Computed values

V4ZnGeN2 in P-6m2
functional: r²SCAN
magnetic moment: 0.00 μ_B/atom

K3Pb2NpS6 in C2/m
functional: r2SCAN+rVV10
magnetic moment: 0.00 μ_B/atom